Computed values

trigonal C2HfNTi2 [P3m1, #156] was studied in r2SCAN meta-GGA, where its ρ0 × λ (∥ c) equals 23.83 10⁻¹⁶ Ω m².

Within rev-vdW-DF2, tetragonal AuIn2SbTe2 [I-4m2, #119] is found to have an E_form of -0.16 eV atom⁻¹.

Within r2SCAN meta-GGA, rhombohedral Cl3H4NPb [R3, #146] (at 4 GPa) is found to have a computed band gap of 2.73 eV.

monoclinic K2ScTe4Y [P2/m, #10] was studied in DFT (PBEsol), where its Debye temperature (elastic) equals 210.1 K.

Within vdW-DF3-opt1, trigonal Cl2Hg [P3m1, #156] is found to have an E_form of -0.75 eV atom⁻¹. In experiments on Cl2Hg (orthorhombic, Pnma), the formation enthalpy is -230.1 kJ/mol (298 K).

BaRhCoAs2 [I-4m2] was studied in DFT (PBEsol), where its electronic density of states near the Fermi level (within about 0.2 eV) equals 0.791 states/eV per atom, its GH equals 43.66 GPa, its Hill-averaged Young's modulus equals 111.8 GPa, its C11 equals 147.7 GPa, its C12 equals 55.02 GPa and its C13 equals 63.90 GPa.

Within r2SCAN meta-GGA, orthorhombic Cu2MgO4 [Pmna, #53] is found to have a V/N of 10.4 Å³ per atom.

orthorhombic BaO2Zn [Cmcm, #63] (-0.5% biaxial strain parallel to (001)) was studied in r2SCAN meta-GGA, where its elastic strain energy equals 0.567 meV atom⁻¹ and its half-trace of the in-plane stress tensor (compression negative) equals -1.165 GPa.